## Ca6PdAu5 (Cmmm)
DFT-LDA results
density of electronic states g(E) within roughly 0.4 eV on either side of the Fermi level: 0.566 states/eV per atom